TaPd2 in Immm, (010) surface, 7.7 Å film; r2SCAN+SOC; work function Φ: 4.50 eV
La5ScZn4, (110) film, about 8 Å thick, with Hg for the outermost Zn; optPBE-vdW; work function Φ: 3.51 eV
Hf6Sb2As, (10-10) film, about 13 Å thick (on the ordered crystal's own axes), with Zr for the outermost Hf; r2SCAN; work function Φ: 3.92 eV
tetragonal Y5InSe4 in I4/m, (110) face, 12.9 Å film; HSE06; work function Φ: 2.40 eV